Calculated properties

## PdPb3 in Cmce
r2SCAN results
theoretical density: 11.57 g/cc
energy relative to competing phases: 0 meV per atom
cohesion energy: 3.32 eV per atom
DOS at EF: 0.43 per eV per atom

## orthorhombic PtSnS in Pca21, No. 29
r²SCAN+rVV10 results
theoretical density: 9.94 g/cc
energy relative to competing phases: -118 meV per atom
cohesion energy: 4.90 eV per atom
experimental value: PtSnS (orthorhombic): density = 10.06 g/cm³ (X-ray density)